DFT results

compound	symmetry	case	theory	theoretical band gap [eV]
Co2AlGe2	C2/m, monoclinic	-	r2SCAN	0.00
(110) Mg3RhCu2 surface	P4/mmm, tetragonal	6.6 Å film	HISS	0.00
(001) BaCu2HfSe4 surface	I222, orthorhombic	4.2 Å film	r2SCAN	2.36
TiMo3	Cmmm, orthorhombic	-	PBEsol	0.00
(11-20) Ba4SSe3 surface	R-3m, rhombohedral	4.6 Å film	HSE06	3.26
Zr3TaSe7Te	Cm, monoclinic	ultrathin sheet, 1 layer	r2SCAN+rVV10	0.00
NiSeS	R-3m, rhombohedral	ultrathin sheet, 1 layer	HSE06+D3(BJ)	0.00
thallous fluoride	Pbcm, orthorhombic	-	HSE06@PBE	3.52